First-principles data

Ga2AlAsSb2 (space group Cm, monoclinic), neutral V_{Ga} (site 3 of 4), 36-atom cell, chemical potentials of the pure elements / PBE (remark: doubtful) / ΔEf 2.16 eV
Cu3Au-type PdAu3, neutral B_{i}, in the gold-rich limit, using a cell of 32 atoms / PBEsol / ΔEf 0.34 eV
In3Al5Sb8 (space group Pm), neutral Al-on-Sb antisite (site 8 of 8), 32-atom cell, from the pure elements / BLYP (remark: doubtful: it includes the strain energy of another functional's geometry) / ΔEf 0.73 eV
MgLaGa (space group P31m), neutral Mg vacancy, 27-atom cell, from the pure elements / PET-OMat-S (machine-learned potential) / ΔEf 1.25 eV
Cs5Cl3Br2 (space group Cmmm), neutral Br vacancy, 30-atom cell, from the pure elements / PBEsol / ΔEf 4.18 eV
KLiTa2O6 (space group R3, rhombohedral), neutral V_{O} (3-fold site), 30-atom cell, chemical potentials of the pure elements / PBEsol / ΔEf 6.03 eV
WMoTe4 (space group P-6m2, hexagonal), neutral V_{Mo}, 24-atom cell, chemical potentials of the pure elements / rev-vdW-DF2 / ΔEf 3.05 eV
TiMoTe4 (space group P-6m2, hexagonal), neutral Te_{Mo}, 24-atom cell, chemical potentials of the pure elements / PBE (remark: doubtful: it includes the strain energy of another functional's geometry) / ΔEf 3.20 eV
HfTaSe4 (space group P-3m1, trigonal), neutral V_{Hf}, 24-atom cell, chemical potentials of the pure elements / r2SCAN+rVV10 (remark: doubtful: it includes the strain energy of another functional's geometry) / ΔEf 7.24 eV
Mg2GeSiO6 (space group R3), neutral Ge-on-Si antisite, 40-atom cell, from the pure elements / MACE-MPA-0+D3(BJ) (machine-learned potential) / ΔEf 3.02 eV
Al4PBi2Sb (space group P3m1), neutral P vacancy, 32-atom cell, from the pure elements / r2SCAN / ΔEf 3.50 eV
InGa3AlN5 (space group Cm, monoclinic), neutral V_{Ga} (site 1 of 3), 30-atom cell, chemical potentials of the pure elements / PBE / ΔEf 6.92 eV
Ge3N4 (space group I-43d, cubic), neutral V_{N}, in the nitrogen-rich limit, using a cell of 28 atoms / PBEsol (remark: doubtful) / ΔEf 2.58 eV
WO3 (space group P4/mmm, tetragonal), neutral W_{i}, in-plane strain: -1% biaxial, plane: (001), cell size: 32 atoms, μ_W at the W-rich limit / PBEsol (remark: doubtful) / ΔEf 3.24 eV
HfTiN2 (space group P4/mmm, tetragonal), neutral V_{N} (next to 2 Hf and 4 Ti), 32-atom cell, chemical potentials of the pure elements / PET-OMat-S (machine-learned potential) / ΔEf 2.94 eV
ThAl4C4 (space group I4/m, tetragonal), neutral Th_{Al}, 27-atom cell, chemical potentials of the pure elements / r2SCAN+SOC (remark: doubtful: it includes the strain energy of another functional's geometry) / ΔEf 2.50 eV
MnS (space group R-3m), neutral Mn vacancy, 28-atom cell, Mn-rich / PET-OMat-S (machine-learned potential) / ΔEf -0.01 eV
Al5N2PAs2 (space group R3m, rhombohedral), neutral V_{Al} (site 5 of 5), 30-atom cell, chemical potentials of the pure elements / r2SCAN (remark: doubtful: it includes the strain energy of another functional's geometry) / ΔEf 3.38 eV
A15 Nb3Ge (space group Pm-3n), neutral Ge vacancy, 32-atom cell, Ge-rich / MACE-MPA-0 (machine-learned potential) / ΔEf 4.03 eV
Ta4NbN5 (space group P-6m2), neutral Nb-on-Ta antisite (site 2 of 2), 40-atom cell, from the pure elements / PBEsol / ΔEf -0.06 eV
alpha-Zr (space group P63/mmc), neutral C interstitial, 36-atom cell, from the pure elements / PBEsol / ΔEf -1.74 eV
GaAlSb2 (space group R3m, rhombohedral), neutral Al_{Ga}, 28-atom cell, chemical potentials of the pure elements / rev-vdW-DF2 (remark: doubtful: it includes the strain energy of another functional's geometry) / ΔEf -0.18 eV
ZrOSe (space group P4/nmm), neutral Se vacancy, 24-atom cell, from the pure elements / r2SCAN / ΔEf 2.89 eV
CaZnO2 (space group P3m1), neutral Zn interstitial, 36-atom cell, from the pure elements / LDA (remark: doubtful: it includes the strain energy of another functional's geometry) / ΔEf 0.17 eV
Si2CGe (space group R3m, rhombohedral), neutral C_{Ge}, 28-atom cell, chemical potentials of the pure elements / PBEsol / ΔEf -0.52 eV
In6AsSb5 (space group P3m1, trigonal), neutral V_{In} (site 1 of 6), 36-atom cell, chemical potentials of the pure elements / PBEsol / ΔEf 2.07 eV
SnGe5N8 (space group Pm), neutral Ge vacancy (site 1 of 5), 28-atom cell, from the pure elements / r2SCAN (remark: doubtful: it includes the strain energy of another functional's geometry) / ΔEf 9.16 eV
Si, neutral Si_{i}, 32-atom cell, chemical potentials of the pure elements / SevenNet-0 (machine-learned potential) / ΔEf 2.66 eV
GaAl3B2N6 (space group Cm), neutral N vacancy (site 6 of 6), 36-atom cell, from the pure elements / PBEsol / ΔEf 5.77 eV
HfZrSi2O8 (space group I-4m2), neutral Hf-on-Si antisite (site 2 of 2), 36-atom cell, from the pure elements / LAK (remark: doubtful: it includes the strain energy of another functional's geometry) / ΔEf 0.65 eV
HfTi2GeO8 (space group P2/m), neutral O vacancy (next to 1 Hf and 2 Ti), 24-atom cell, from the pure elements / SevenNet-l3i5 (machine-learned potential) / ΔEf 5.15 eV
InGa2As3 (space group Cm, monoclinic), neutral V_{As} (next to 3 Ga and 1 In), 30-atom cell, chemical potentials of the pure elements / PW91 (remark: doubtful: it includes the strain energy of another functional's geometry) / ΔEf 2.30 eV